First-principles data

| Compound | Case | Functional | Remark | Result |
|---|---|---|---|---|
| Al(CH₃CH(CH₂)CH₃)3I(ads) on Al₃Ti(110) (Al termination) | - | r2SCAN+rVV10//rev-vdW-DF2 | the same calculation in rev-vdW-DF2 missed its lab check | formation energy referenced to solid Al and gas-phase CH₄, HI and H₂ 6.16 eV |
| reduced-density amorphous InGaZnO₄ (ρ = 5.53 g cm⁻³) | O atom (bonded to 1 In, 1 Ga and 1 Zn; 2.75 Å from the defect) at an O vacancy holding two H (charge +2; as one H on metal and a hydroxyl; the missing O was bonded to 2 In and 1 Zn; nearest metals In at 2.1 Å, In at 2.1 Å, Zn at 2.6 Å, Zn at 3.6 Å and Zn at 3.6 Å) | LAK on r2SCAN geometries | such values missed their lab check; a learned potential made the glass | C_Q (e²qQ/h) of ¹⁷O 4.99 MHz |